Simulation summary

Q: What does r2SCAN + spin-orbit coupling give for In1 La2 Rb3 S6 (space group C2/m, #12)?
A: The magnitude of the valence-band spin splitting is 0.00 meV, the valence-band spin-splitting constant is 0.00 eV Å, the conduction-electron spin splitting is 0.00 meV and the spin-splitting parameter α of the conduction band is 0.00 eV Å.

Q: What does r2SCAN + spin-orbit coupling give for Bi1 F6 N1 O2 (space group Cmmm, #65)?
A: The magnitude of the valence-band spin splitting is 0.00 meV, the valence-band spin-splitting constant is 0.00 eV Å, the conduction-electron spin splitting is 0.00 meV and the spin-splitting parameter α of the conduction band is 0.00 eV Å.

Q: What does r2SCAN + spin-orbit coupling give for C8H8Cl2N4 (space group P-1, #2)?
A: The magnitude of the valence-band spin splitting is 0.00 meV, the valence-band spin-splitting constant is 0.00 eV Å, the conduction-electron spin splitting is 0.00 meV and the spin-splitting parameter α of the conduction band is 0.00 eV Å.

Task: estimate the r2SCAN + spin-orbit coupling result for Cd1 In1 S4 Y1 (space group Imma, #74).
Answer: magnitude of the valence-band spin splitting 0.00 meV, valence-band spin-splitting constant 0.00 eV Å, conduction-electron spin splitting 0.00 meV and spin-splitting parameter α of the conduction band 0.00 eV Å

Task: estimate the r2SCAN + spin-orbit coupling result for FrBiCdCl6 (space group P312).
Answer: magnitude of the valence-band spin splitting 17 meV and conduction-electron spin splitting 210 meV

Q: What does r2SCAN + spin-orbit coupling give for K1 Rb1 S4 U1 (space group Cmcm, #63)?
A: The magnitude of the valence-band spin splitting is 0.00 meV, the valence-band spin-splitting constant is 0.00 eV Å, the conduction-electron spin splitting is 0.00 meV and the spin-splitting parameter α of the conduction band is 0.00 eV Å.

Q: What does r2SCAN + spin-orbit coupling give for LiHgPaCl6 (space group P-31c)?
A: The magnitude of the valence-band spin splitting is 0.00 meV, the valence-band spin-splitting constant is 0.00 eV Å, the conduction-electron spin splitting is 0.00 meV and the spin-splitting parameter α of the conduction band is 0.00 eV Å.

Q: What does r2SCAN + spin-orbit coupling give for H1 P1 Sr1 (space group P21/m, #11)?
A: The magnitude of the valence-band spin splitting is 0.00 meV, the valence-band spin-splitting constant is 0.00 eV Å, the conduction-electron spin splitting is 0.00 meV and the spin-splitting parameter α of the conduction band is 0.00 eV Å.

Task: estimate the r2SCAN + spin-orbit coupling result for NbOCl3 (space group P42/mnm).
Answer: magnitude of the valence-band spin splitting 0.00 meV, valence-band spin-splitting constant 0.00 eV Å, conduction-electron spin splitting 0.00 meV and spin-splitting parameter α of the conduction band 0.00 eV Å

Task: estimate the r2SCAN + spin-orbit coupling result for C8H10Br3Cu2NO2 (space group P-1, #2).
Answer: magnitude of the valence-band spin splitting 0.00 meV, valence-band spin-splitting constant 0.00 eV Å, conduction-electron spin splitting 0.00 meV and spin-splitting parameter α of the conduction band 0.00 eV Å

Task: estimate the r2SCAN + spin-orbit coupling result for Ba1 Cd2 Cl9 Cs3 (space group P-3m1, #164).
Answer: magnitude of the valence-band spin splitting 0.00 meV, valence-band spin-splitting constant 0.00 eV Å, conduction-electron spin splitting 0.00 meV and spin-splitting parameter α of the conduction band 0.00 eV Å

Task: estimate the r2SCAN + spin-orbit coupling result for Bi1 F1 O1 (space group P21/c, #14).
Answer: magnitude of the valence-band spin splitting 0.00 meV, valence-band spin-splitting constant 0.00 eV Å, conduction-electron spin splitting 0.00 meV and spin-splitting parameter α of the conduction band 0.00 eV Å

Q: What does r2SCAN + spin-orbit coupling give for P2 S7 Tl2 Y1 (space group C2/c, #15)?
A: The magnitude of the valence-band spin splitting is 0.00 meV, the valence-band spin-splitting constant is 0.00 eV Å, the conduction-electron spin splitting is 0.00 meV and the spin-splitting parameter α of the conduction band is 0.00 eV Å.

Q: What does r2SCAN + spin-orbit coupling give for Li2 S4 Th1 Tl2 (space group C2/m, #12)?
A: The magnitude of the valence-band spin splitting is 0.00 meV, the valence-band spin-splitting constant is 0.00 eV Å, the conduction-electron spin splitting is 0.00 meV and the spin-splitting parameter α of the conduction band is 0.00 eV Å.

Q: What does r2SCAN + spin-orbit coupling give for Bi1 Na1 O6 Sr3 (space group R-3c, #167)?
A: The magnitude of the valence-band spin splitting is 0.00 meV, the valence-band spin-splitting constant is 0.00 eV Å, the conduction-electron spin splitting is 0.00 meV and the spin-splitting parameter α of the conduction band is 0.00 eV Å.

Task: estimate the r2SCAN + spin-orbit coupling result for beta-AgIO3.
Answer: magnitude of the valence-band spin splitting 0.00 meV, valence-band spin-splitting constant 0.00 eV Å, conduction-electron spin splitting 0.00 meV and spin-splitting parameter α of the conduction band 0.00 eV Å

Task: estimate the r2SCAN + spin-orbit coupling result for Ca1 N1 Sb1 Sr2 (space group P4/mmm, #123).
Answer: magnitude of the valence-band spin splitting 0.00 meV, valence-band spin-splitting constant 0.00 eV Å, conduction-electron spin splitting 0.00 meV and spin-splitting parameter α of the conduction band 0.00 eV Å

Task: estimate the r2SCAN + spin-orbit coupling result for TiSi2O6 (space group C2/c).
Answer: magnitude of the valence-band spin splitting 0.00 meV, valence-band spin-splitting constant 0.00 eV Å, conduction-electron spin splitting 0.00 meV and spin-splitting parameter α of the conduction band 0.00 eV Å

Q: What does r2SCAN + spin-orbit coupling give for O6 Pb1 U1 Zr1 (space group P-31c, #163)?
A: The magnitude of the valence-band spin splitting is 0.00 meV, the valence-band spin-splitting constant is 0.00 eV Å, the conduction-electron spin splitting is 0.00 meV and the spin-splitting parameter α of the conduction band is 0.00 eV Å.

Q: What does r2SCAN + spin-orbit coupling give for C4H5AgN4S2 (space group P-1)?
A: The magnitude of the valence-band spin splitting is 0.00 meV, the valence-band spin-splitting constant is 0.00 eV Å, the conduction-electron spin splitting is 0.00 meV and the spin-splitting parameter α of the conduction band is 0.00 eV Å.

Task: estimate the r2SCAN + spin-orbit coupling result for C14H14ClNO4 (space group P-1, #2).
Answer: magnitude of the valence-band spin splitting 0.00 meV, valence-band spin-splitting constant 0.00 eV Å, conduction-electron spin splitting 0.00 meV and spin-splitting parameter α of the conduction band 0.00 eV Å

Task: estimate the r2SCAN + spin-orbit coupling result for Cl6 Na1 Y1 Zn1 (space group P-31c, #163).
Answer: magnitude of the valence-band spin splitting 0.00 meV, valence-band spin-splitting constant 0.00 eV Å, conduction-electron spin splitting 0.00 meV and spin-splitting parameter α of the conduction band 0.00 eV Å

Q: What does r2SCAN + spin-orbit coupling give for Na2SrHfS4 (space group P2/m)?
A: The magnitude of the valence-band spin splitting is 0.00 meV, the valence-band spin-splitting constant is 0.00 eV Å, the conduction-electron spin splitting is 0.00 meV and the spin-splitting parameter α of the conduction band is 0.00 eV Å.

Task: estimate the r2SCAN + spin-orbit coupling result for C12H16N2O3 (space group P-1, #2).
Answer: magnitude of the valence-band spin splitting 0.00 meV, valence-band spin-splitting constant 0.00 eV Å, conduction-electron spin splitting 0.00 meV and spin-splitting parameter α of the conduction band 0.00 eV Å